Calculated properties

We ran r2SCAN+U on CsTi3Si2O(PO4)6 (C2/c, monoclinic) and found that its depth of the opposite-spin VBM below the overall VBM is 2.92 eV and its CBM offset between the two spin channels is 0.02 eV.

When RhPtZnAl (P4mm, tetragonal) is calculated with DFT-r2SCAN, the hyperbolic spectral bandwidth Δ(ħω) is 0.00 eV and the mean imaginary part of the interband dielectric function from 800 to 2500 nm is 33.

When Mg2RhCu2 (R-3m, rhombohedral) is calculated with DFT-r2SCAN, the reflectance at 450 nm is 52 %, the reflectance at 550 nm is 63 %, the reflectance at 633 nm is 68 % and the reflectance at 650 nm is 68 %.

We ran r2SCAN+U on Ba2MnTaO6 (C2/c, monoclinic) and found that its first-neighbor distance r(Ta–O) is 1.92 angstrom, its first-neighbor distance r(Mn–O) is 1.97 angstrom and its first-neighbor distance r(Ba–O) is 2.77 angstrom.

We ran DFT-r2SCAN on ZrPdGa2 (P4/mmm) and found that its ⟨q_Bader⟩(Zr) is 1.49 e, its ⟨q_Bader⟩(Pd) is -0.95 e and its ⟨q_Bader⟩(Ga) is -0.27 e.

We ran DFT-r2SCAN on Y10In3Sn3 (P-62m, hexagonal) and found that its d ln M/d ln V is 0.23 and its bulk modulus (K) is 60.0 GPa.

When Zr5MoRu4 (P4/mmm, tetragonal) is calculated with DFT-r2SCAN, the shear modulus G is 79.9 GPa, the Young's modulus (Y) is 209 GPa, the ν is 0.31, the volumetric mass density is 9.04 g/cm3, the bulk modulus (K) is 184 GPa and the universal elastic anisotropy (A_U) is 0.39.

When Pd9AgBi2 (P4/mmm, tetragonal) is calculated with DFT-r2SCAN, the reflectance at 450 nm is 62 %, the reflectance at 550 nm is 67 %, the reflectance at 633 nm is 66 % and the reflectance at 650 nm is 66 %.

We ran DFT-r2SCAN on Pd2Pt4Sb (P1, triclinic) and found that its first-neighbor distance r(Pd–Sb) is 2.71 angstrom, its first-neighbor distance r(Pt–Sb) is 2.73 angstrom, its nearest-neighbour Pt–Pt distance is 2.74 angstrom, its first-neighbor distance r(Pd–Pt) is 2.76 angstrom and its nearest-neighbour Pd–Pd distance is 2.77 angstrom.

We ran DFT-r2SCAN on Th2ScNi2 (P4/mbm) and found that its Ni 3d orbital occupancy per atom is 8.8 and its centroid of the occupied Ni 3d PDOS (E_F = 0) is -2.27 eV.

We ran DFT-r2SCAN on the 121Sb Mössbauer spectrum of Cu3SbS4 (P-43m) and found that its chemical isomer shift of antimony with respect to InSb is -1.69 mm/s and its quadrupole coupling eQV_zz at the Sb site is 0.00 mm/s.

We ran DFT-r2SCAN on Zr2Mn5AlB2 (P4/mbm, tetragonal) and found that its B 2p orbital occupancy per atom is 2.7 and its centroid of the occupied B 2p PDOS (E_F = 0) is -3.56 eV.